| crystal | space group | method | reflectance at 450 nm [%] | reflectance at 550 nm [%] | reflectance at 633 nm [%] | reflectance at 650 nm [%] |
|---|---|---|---|---|---|---|
| Ti2TaAl3 | Cmmm, No. 65 | r2SCAN | 49 | 49 | 52 | 52 |
| EuCoOS | P63mc | r2SCAN | 14 | 12 | 15 | 15 |
| Pd4CuIn | C2/m, No. 12 | r2SCAN | 52 | 58 | 61 | 62 |
| CaLaRh4 | F-43m | r2SCAN | 51 | 60 | 70 | 70 |
| Zr2MoPd | P4/mmm, No. 123 | r2SCAN | 59 | 59 | 56 | 57 |
| La2MgZn4Ge3 | P-4m2, No. 115 | r2SCAN | 54 | 55 | 51 | 51 |
| Li2Sr3Tl | P-3m1 | r2SCAN | 56 | 55 | 50 | 50 |
| YMgRhSi2 | C2/m, No. 12 | r2SCAN | 47 | 48 | 48 | 48 |
| ScNi3Ge2 | P6/mmm, No. 191 | r2SCAN | 48 | 47 | 45 | 45 |
| MgCu4Sb2 | P42/mnm, No. 136 | r2SCAN | 51 | 58 | 57 | 58 |
| CaIrAl2 | Cmcm | r2SCAN | 42 | 51 | 63 | 63 |
| CaYRh2 | Fm-3m, No. 225 | r2SCAN | 35 | 51 | 58 | 60 |
| La6Sb3AsP2 | C2/m | r2SCAN+rVV10 | 37 | 31 | 33 | 33 |
| AuGeP2 | I-42d, No. 122 | r2SCAN | 32 | 33 | 34 | 36 |
| Pt4AgBi | F-43m, No. 216 | r2SCAN | 54 | 63 | 65 | 65 |
| LaPdO3 | Pnma, No. 62 | r2SCAN | 23 | 35 | 41 | 40 |